Calculated properties

With rev-vdW-DF2, we obtain for adsorbed CH on Al-terminated Ni2Al3(10-11) a minimum bond length from adsorbed-species carbon to surface aluminum of 2.04 angstrom and a d(C–H) in the adsorbate of 1.10 angstrom.